DFT results

* Lu2Zn2Al4SiGe in Amm2: optB86b-vdW near-Fermi-level density of states (DOS, window half-width ≈ 0.2 eV) 0.476 states/eV per atom
* HfZr3Hg2 in P4mm: DFT-HSE06 C33 132.3 GPa, C44 97.02 GPa, Poisson's ratio (Voigt–Reuss–Hill average) 0.314, longitudinal sound velocity vl (polycrystalline) 4.071 km/s, polycrystalline shear wave velocity 2.119 km/s, ΘD (elastic) 251.0 K
* Sc4SnC2Sb in P-6m2: MACE-MPA-0 (machine-learned potential) C44 48.11 GPa, Poisson's ratio (Voigt–Reuss–Hill average) 0.230, longitudinal sound velocity vl (polycrystalline) 5.648 km/s, polycrystalline shear wave velocity 3.344 km/s, ΘD (elastic) 418.7 K
* LaNaOS in P4/nmm: BEEF-vdW (remark: doubtful) direction-averaged hole mass mh (harmonic mean) 0.876 m_0